DFT results

SevenNet-l3i5 (machine-learned potential) predicts that the point defect Si_Al (site 2 of 2) in ordered In₀.₂₅Al₀.₇₅As (I4/mmm, #139) (1 out of 12) has a substitution energy of 0.46 eV.
HSE06@PBE predicts that the neutral point defect Hᵢ in YLaH₂O₄ (Pm, #6) (32-atom simulation cell) has a calculated largest eigenvalue gap in the neighborhood of the Fermi level of 3.023 eV, a calculated energy separation between the highest filled and lowest empty states of 2.415 eV, a total spin magnetic moment of the cell of 1 μB and a max. atomic spin moment ms of 0.181 μB.
DFT (LDA) predicts that a 2D sheet of W₃S₅Te (Cm, #8) (1-layer) has a calculated minimum direct band gap of 1.838 eV.
DFT (LDA) gives the (001) surface of Co (Fm-3m) (8.7 Å film) a magnetic moment of 1.64 Bohr magnetons per atom.